DFT results

r2SCAN predicts that Au2SmGe2 [I4/mmm] has a density of 11.38 g/cm^3 and a DOS(E$_{F}$) of 0.25 per eV per atom.